Calculated properties

formula	space group	system	functional	remark	result
VSi2	P6222	free-standing 2.32 nm thick (0001) film, 11 atomic layers	r²SCAN	magnetic here, unlike the bulk, perhaps spuriously	optimized spacing between layers 1 and 2, counted from the top surface 2.123 angstrom; optimized spacing between layers 2 and 3, counted from the top surface 2.111 angstrom; optimized spacing between layers 3 and 4, counted from the top surface 2.109 angstrom
cubic PtAl$_{2}$	Fm-3m	unsupported (110) film with a thickness of 0.42 nm, made, number of atomic layers N = 2	r²SCAN	-	optimized spacing between layers 1 and 2, counted from the top surface 1.890 angstrom
cubic TaC	Fm-3m	unsupported (100) film with a thickness of 0.89 nm, made, number of atomic layers N = 4	r²SCAN	-	optimized spacing between layers 1 and 2, counted from the top surface 2.204 angstrom; optimized spacing between layers 2 and 3, counted from the top surface 2.207 angstrom; optimized spacing between layers 3 and 4, counted from the top surface 2.204 angstrom
cubic Mo	Im-3m	unsupported (111) film with a thickness of 1.18 nm, made, 13-atomic-layer slab, ordered F adsorption on the top side at a coverage of 5.8 × 10¹⁴ atoms/cm²	r²SCAN	-	optimized spacing between layers 1 and 2, counted from the top surface 0.737 angstrom; optimized spacing between layers 2 and 3, counted from the top surface 0.888 angstrom; optimized spacing between layers 3 and 4, counted from the top surface 0.867 angstrom
tetragonal CuAl$_{2}$	I4/mcm	unsupported (100) film with a thickness of 1.1 nm, made, 11 atomic layers, Al termination on both faces, as-cut d$_{12}$ = 1.09 Å to the subsurface Al layer, ordered Cl overlayer on the top face, coverage 3.5 atoms nm⁻²	r²SCAN	partly reconstructed from the ideal cut	optimized spacing between layers 1 and 2, counted from the top surface 0.966 angstrom; optimized spacing between layers 2 and 3, counted from the top surface 0.775 angstrom; optimized spacing between layers 3 and 4, counted from the top surface 1.096 angstrom
PdSi	Pnma	free-standing 0.86 nm thick (010) film, 5 atomic layers	r²SCAN	-	optimized spacing between layers 1 and 2, counted from the top surface 1.563 angstrom; optimized spacing between layers 2 and 3, counted from the top surface 1.720 angstrom; optimized spacing between layers 3 and 4, counted from the top surface 1.720 angstrom
trigonal Ni$_{2}$Al$_{3}$	P-3m1	unsupported (10-10) film with a thickness of 0.76 nm, made, 7-atomic-layer slab with two Al-terminated surfaces	r²SCAN	-	optimized spacing between layers 1 and 2, counted from the top surface 1.093 angstrom; optimized spacing between layers 2 and 3, counted from the top surface 1.168 angstrom; optimized spacing between layers 3 and 4, counted from the top surface 1.150 angstrom
tetragonal Al$_{3}$Zr	I4/mmm	unsupported (101) film with a thickness of 0.44 nm, made, D0₂₃ structure, symmetric Al-terminated slab of 9 layers, cut 0.49 Å above the next Al atomic plane	r²SCAN	the relaxation wasn't fully converged; magnetic here, unlike the bulk, perhaps spuriously	optimized spacing between layers 1 and 2, counted from the top surface 0.612 angstrom; optimized spacing between layers 2 and 3, counted from the top surface 0.131 angstrom; optimized spacing between layers 3 and 4, counted from the top surface 0.009 angstrom